Q: What does r2SCAN+rVV10 give for Cu4CrSe5 in P4/mmm?
A: The theoretical density is 6.49 g cm⁻³, the energy above the convex hull of competing phases is 249 meV/atom, the atomisation energy per atom is 3.50 eV/atom and the electronic density of states at the Fermi level N(EF) is 0.36 per eV per atom.

Q: What does r²SCAN give for gallium silicide (Ga₂Si) in P2/c?
A: The theoretical density is 4.71 g cm⁻³, the energy above the convex hull of competing phases is 30 meV/atom, the atomisation energy per atom is 3.42 eV/atom and the electronic density of states at the Fermi level N(EF) is 0.13 per eV per atom.

Task: estimate the r2SCAN+U result for SrMnGeO₅ in P2₁2₁2₁.
Answer: theoretical density 4.50 g cm⁻³ and energy above the convex hull of competing phases 221 meV/atom

Task: estimate the r2SCAN+rVV10 result for V₃Te₂Se in R3̄m.
Answer: theoretical density 6.37 g cm⁻³, energy above the convex hull of competing phases 65 meV/atom and atomisation energy per atom 4.46 eV/atom

Task: estimate the r2SCAN+rVV10 result for BiNbSb₂Te₆ in P1.
Answer: theoretical density 6.73 g cm⁻³, energy above the convex hull of competing phases 33 meV/atom, atomisation energy per atom 3.25 eV/atom and electronic density of states at the Fermi level N(EF) 0.11 per eV per atom

Q: What does HSE06+D3 give for copper selenide (Cu₅Se₃) in P4₂/mnm?
A: The theoretical density is 7.12 g cm⁻³.

Q: What does r²SCAN give for manganese vanadium sulfide (Mn₂VS₄) in P1̄?
A: The theoretical density is 3.88 g cm⁻³, the energy above the convex hull of competing phases is 24 meV/atom and the atomisation energy per atom is 4.35 eV/atom.

Task: estimate the r2SCAN+rVV10 result for yttrium chromium sulfide (Y₂Cr₂S₅) in P2₁/c.
Answer: theoretical density 4.15 g cm⁻³, energy above the convex hull of competing phases 30 meV/atom and atomisation energy per atom 5.23 eV/atom

Q: What does r2SCAN+U+rVV10 give for chromium titanium fluoride (CrTiF₈) in P1̄?
A: The theoretical density is 3.45 g cm⁻³ and the energy above the convex hull of competing phases is 2 meV/atom.

Task: estimate the r2SCAN+rVV10 result for tin oxide (Sn₂O) in P4/nmm.
Answer: theoretical density 6.82 g cm⁻³, energy above the convex hull of competing phases 194 meV/atom, atomisation energy per atom 4.04 eV/atom and electronic density of states at the Fermi level N(EF) 0.33 per eV per atom

Task: estimate the r2SCAN+rVV10 result for zirconium niobium oxide (ZrNb₂O₇) in Pmmm.
Answer: theoretical density 5.27 g cm⁻³, energy above the convex hull of competing phases 190 meV/atom and atomisation energy per atom 6.95 eV/atom

Task: estimate the r2SCAN+rVV10 result for CdIn₂P₂Te in Imm2.
Answer: theoretical density 5.22 g cm⁻³, energy above the convex hull of competing phases 40 meV/atom and atomisation energy per atom 3.07 eV/atom

Task: estimate the r²SCAN result for Rb₂KZrSeClF₄ in Imm2.
Answer: theoretical density 3.10 g cm⁻³, energy above the convex hull of competing phases 28 meV/atom and atomisation energy per atom 4.49 eV/atom

Task: estimate the r²SCAN result for beryllium tin arsenide (Be₄Sn₅As₄) in F4̄3m.
Answer: theoretical density 1.56 g cm⁻³, energy above the convex hull of competing phases 847 meV/atom and atomisation energy per atom 2.59 eV/atom

Q: What does r²SCAN give for hafnium zirconium carbide (HfZr₄C₄) in C2 (no spin)?
A: The theoretical density is 7.55 g cm⁻³, the atomisation energy per atom is 7.59 eV/atom and the electronic density of states at the Fermi level N(EF) is 0.259 per eV per atom.

Q: What does r²SCAN give for Cr4TcMn5H10 in P4/mmm?
A: The theoretical density is 6.76 g cm⁻³, the energy above the convex hull of competing phases is 32 meV/atom, the atomisation energy per atom is 2.99 eV/atom and the electronic density of states at the Fermi level N(EF) is 0.31 per eV per atom.

Task: estimate the r2SCAN+rVV10 result for Cs₈CrO₅(N₃)₃F in P1.
Answer: theoretical density 4.06 g cm⁻³, energy above the convex hull of competing phases 34 meV/atom and atomisation energy per atom 3.99 eV/atom

Q: What does r²SCAN give for gadolinium tantalum oxide (GdTaO₄) in P2₁/c?
A: The theoretical density is 8.75 g cm⁻³, the energy above the convex hull of competing phases is 19 meV/atom and the atomisation energy per atom is 7.38 eV/atom.

Task: estimate the r²SCAN result for RbSr2AsI2 in P-6m2.
Answer: theoretical density 4.09 g cm⁻³, energy above the convex hull of competing phases 163 meV/atom and atomisation energy per atom 3.17 eV/atom

Task: estimate the r²SCAN result for the Co-Ru compound CoRu in P6₃/mmc.
Answer: theoretical density 10.69 g cm⁻³, atomisation energy per atom 5.28 eV/atom and electronic density of states at the Fermi level N(EF) 1.005 per eV per atom

Task: estimate the r²SCAN result for platinum gold molybdenum oxide (PtAu₂MoO₆) in Pbca.
Answer: theoretical density 9.91 g cm⁻³, energy above the convex hull of competing phases 84 meV/atom and atomisation energy per atom 4.47 eV/atom

Q: What does r²SCAN give for Ag2Zn2O5 in P21/c?
A: The theoretical density is 6.44 g cm⁻³, the energy above the convex hull of competing phases is 63 meV/atom and the atomisation energy per atom is 3.28 eV/atom.

Task: estimate the r²SCAN result for manganese cobalt boride (Mn₂₂CoB₆) in Fm3̄m.
Answer: theoretical density 6.87 g cm⁻³, atomisation energy per atom 4.05 eV/atom and electronic density of states at the Fermi level N(EF) 0.608 per eV per atom

Task: estimate the r2SCAN+U+rVV10 result for thallium iron iodide (Tl₃FeI₅) in Pma2.
Answer: theoretical density 6.50 g cm⁻³ and energy above the convex hull of competing phases 53 meV/atom

Task: estimate the r2SCAN+U result for copper cadmium oxide (Cu₃Cd₂O₅) in Cmmm.
Answer: theoretical density 7.12 g cm⁻³

Task: estimate the r2SCAN+rVV10 result for InReS3 in P-1.
Answer: theoretical density 6.06 g cm⁻³, energy above the convex hull of competing phases 23 meV/atom and atomisation energy per atom 4.64 eV/atom

Q: What does r2SCAN+rVV10 give for MgSiTeO₅ in Cmcm?
A: The theoretical density is 4.17 g cm⁻³, the energy above the convex hull of competing phases is 218 meV/atom and the atomisation energy per atom is 5.09 eV/atom.

Q: What does r²SCAN give for Ag₃Fe₃Al₂O₃F₁₂ in R32?
A: The theoretical density is 4.57 g cm⁻³, the energy above the convex hull of competing phases is 63 meV/atom and the atomisation energy per atom is 4.55 eV/atom.

Task: estimate the r²SCAN result for gallium ruthenium oxide (Ga₅RuO₄) in P4/mmm.
Answer: theoretical density 6.57 g cm⁻³, energy above the convex hull of competing phases 398 meV/atom and atomisation energy per atom 4.32 eV/atom

Q: What does r²SCAN give for tantalum molybdenum carbide (Ta₂MoC₂) in P6₃/mmc?
A: The theoretical density is 12.99 g cm⁻³, the energy above the convex hull of competing phases is 187 meV/atom, the atomisation energy per atom is 7.73 eV/atom and the electronic density of states at the Fermi level N(EF) is 0.32 per eV per atom.

Q: What does r²SCAN give for the Hf-Zr-Ni compound Hf₂ZrNi₉ in P6₃/mmc?
A: The theoretical density is 10.67 g cm⁻³, the energy above the convex hull of competing phases is 8 meV/atom, the atomisation energy per atom is 5.50 eV/atom and the electronic density of states at the Fermi level N(EF) is 0.29 per eV per atom.

Q: What does r2SCAN+rVV10 give for yttrium bismuth iridium oxide (YBiIrO₅) in Pnma?
A: The theoretical density is 8.39 g cm⁻³, the energy above the convex hull of competing phases is 180 meV/atom, the atomisation energy per atom is 5.45 eV/atom and the electronic density of states at the Fermi level N(EF) is 0.23 per eV per atom.